DFT results

The (10-11) surface of TbNi3CuIn (space group R3m) was studied in PET-MAD, where its transition-state energy for CO dissociation (MLIP energies and geometries) equals -1.27 eV, its E_ads(CO, molecular) (MLIP energies and geometries) equals -2.58 eV and its MLIP energy of adjacent coadsorbed CO fragments (MLIP-relaxed structures) equals -2.33 eV.
The (210) surface of Ru2P (space group Pnma) was studied in PET-MAD, where its transition-state energy for CO dissociation (MLIP energies and geometries) equals 0.69 eV, its E_ads(CO, molecular) (MLIP energies and geometries) equals -2.26 eV and its MLIP energy of adjacent coadsorbed CO fragments (MLIP-relaxed structures) equals -0.41 eV.